Simulation summary

Crystal & Symmetry & Case & Theory & Remark & γ_surf [J m⁻²] \\
\hline
Fe5Ni & C2/m & (010) surface, 3.6 Å film & DFT-HSE06 & not the ground state; doubtful: it includes the strain energy of another functional's geometry & 1.45 \\
Au4Pd4Cr & I4/mmm & (100) face, t_film = 8.4 Å & BEEF-vdW & not the ground state; doubtful: it includes the strain energy of another functional's geometry & 1.33 \\